Calculated properties

## Y4C7 (P21/c), (010) surface plane, Y-terminated, with C beneath
r²SCAN results
work function: 2.92 eV

## SrIrTeO6 (P312), (10-11) surface plane, O-terminated, with O and Te beneath
r²SCAN results
work function: 5.17 eV

## YScPt2Ga4 (Amm2), (102) surface plane, Y-terminated, with 2 Ga beneath
r²SCAN results
work function: 3.52 eV

## Na14LiBa14N6 (Fm-3m), (100) surface, ending in N over 4 Ba
r²SCAN results
work function: 2.05 eV

## LaIrIn2 (Cmcm), (001) surface plane, In-terminated, with LaIr beneath
r²SCAN results
work function: 3.92 eV

## Sr2Rh4PtB4 (Fmmm), (010) surface plane, terminated by half a layer of Sr2Pt, with 2 B beneath
r²SCAN results
work function: 2.65 eV

## PtPb (P63/mmc), (10-11) surface, ending in half a plane of Pt over Pb
r²SCAN results
work function: 4.39 eV

## SrZn2 (Imma), (110) surface, ending in Zn over Zn
r²SCAN results
work function: 3.39 eV